Computed values

Task: estimate the RPBE result for the (10-10) surface of Hf2Fe3Ir (P63/mmc) (remark: on (10−10), O next to Hf, H to Fe and Hf).
Answer: barrier to splitting adsorbed H2O in RPBE 0.17 eV, transition-state energy for splitting H2O in RPBE -0.523 eV and energy of H2O's fragments side by side in RPBE -2.17 eV